Calculated properties

the reaction HCOOH* → CHOH* + O* on Ru(10-15) precovered with 1.2 dmbd per nm², 1.69 nm² cell, dmbd: 2,3-dimethylbutadiene by r2SCAN+rVV10//rev-vdW-DF2 (remark: the same calculation in rev-vdW-DF2 missed its lab check on clean surfaces' barriers; an adsorbed state may be short-lived) → activation energy (E_a) relative to the adsorbed reactant state 0.86 eV
reaction Nb(CH3)3Cl2* + Si* → Nb(CH3)3Cl* + SiCl* on Si-terminated NbSi2(10-12) precovered with 13.7 Si per nm², A = 1.53 nm² by RPBE//rev-vdW-DF2 (remark: an adsorbed state may be short-lived; a ligand has nearly left the adsorbed molecule; the surface itself rearranges; the layer has a lower arrangement that the search missed) → energy barrier measured from the isolated adsorbed reactants 0.98 eV
gaseous PbO2, name: lead dioxide by binary-encounter-Bethe (BEB) theory on Hartree-Fock orbitals with an ωB97M-V threshold (remark: not checked against measurements; too low, as an outer core shell is left out) → total electron-impact ionization cross section at 12 eV 0.205 Å², total electron-impact ionization cross section at 15 eV 1.01 Å², total electron-impact ionization cross section at 20 eV 2.49 Å²
HfZrO4 (HZO) (#7), nearest-neighbor Si_Hf–v_O pair, O site, 2 Hf + 1 Zr neighbours at a mean 2.11 Å, net moment 1 μB at charge -1 and 0 μB at charge -2 by HISS (remark: it has rearranged away from the named sites) → mass-weighted atomic displacement between the relaxed -1 and -2 charge states 3.79 amu^½ Å, max. atomic displacement, -1/-2 0.43 Å
product complex of the gas-phase protonolysis Zr(N(CH3)2)4 + HCl → Zr(N(CH3)2)3Cl + HN(CH3)2, 2S+1 = 1 by PBE0-D3(BJ)//ωB97X-D3(BJ) (remark: not checked against measurements) → H − H(separated reactants) at 298 K -178.8 kJ/mol
diamond(111) fully terminated by H, one H per top-layer C atom, ordered monolayer of the alkene C20H40 (C-H* + R-CH=CH2 → C-CH2CH2R*, R = octadecyl), surface density 4.56 molecules per nm², 1 in each cell by BEEF-vdW on rev-vdW-DF2 geometries (remark: this kind of calculation missed its lab check; such changes were mostly too negative) → work function shift ΔΦ on coating (vacuum-level step, excluding band bending) -0.42 eV
gaseous TaCl4(dmp), name: tetrachloro(3-dimethylaminopropyl)tantalum by binary-encounter-Bethe (BEB) theory on G0W0 levels//ωB97X-D3(BJ) (remark: not checked against measurements) → total electron-impact ionization cross section at 10 eV 0.0525 Å², total electron-impact ionization cross section at 12 eV 0.958 Å², total electron-impact ionization cross section at 15 eV 5.20 Å², total electron-impact ionization cross section at 20 eV 13.5 Å², total electron-impact ionization cross section at 30 eV 25.0 Å², total electron-impact ionization cross section at 50 eV 33.8 Å²
bulk crystalline AlF3 (R-3c), etch reaction AlF3(s) + 2 iPrOH(g) → AlF(OiPr)2(g) + 2 HF(g) by RPBE//r2SCAN+rVV10 (remark: only r2SCAN+rVV10 has a lab check's verdict) → overall energy of reaction per atom etched 2.94 eV